Simulation summary

Crystal & Space group & System & experiment & Theory & Ionisation energy [eV] \\
\hline
monoclinic Al6P3Sb2As (100) surface & C2 & 18.4 Å thin film & - & HSE06@PBE & 5.6 \\
wurtzite InSb (10-10) surface & - & 15.9 Å thin film & InSb (F-43m): ionisation energy = 4.9 eV & DFT (r2SCAN) & 4.7 \\
WS2 & - & neutral sulfur vacancy defect (VS) in a sheet, 36-atom simulation cell & - & DFT (PBEsol) & 5.8 \\
InAlN2 & P3m1 & (11-20) surface, 8.3 Å film & - & HSE06@PBE & 6.0 \\
rhombohedral MgGeN2 (11-20) surface & R3m & 6.4 Å thin film & - & HSE06@PBE & 5.9 \\
tetragonal In3P2As (100) surface & I-4m2 & 8.5 Å thin film & - & hybrid DFT (HSE06) & 5.5 \\
Sr4MgZnN4 & Cmmm & (100) surface, 10.8 Å film & - & DFT (PBEsol) & 3.1 \\
InAlPAs & R3m & (11-20) surface, 6.1 Å film & - & DFT (PBEsol) & 5.3 \\